At the optPBE-vdW level, Rb$_{2}$AsPS$_{4}$ (space group P1, triclinic) shows an energy relative to the composition-weighted average of RbAsS$_{2}$ and RbPS$_{2}$ in their Cc forms of -3.234 meV per atom.